According to PBEsol, InWO2 [R-3m] has an electronic density of states near the Fermi level (within about 0.2 eV) of 0.387 states/eV per atom.
According to revPBE, TaC [P63/mmc] has an electronic density of states near the Fermi level (within about 0.2 eV) of 0.416 states/eV per atom and a Fermi-surface average of vF of 4.736 10⁵ m/s.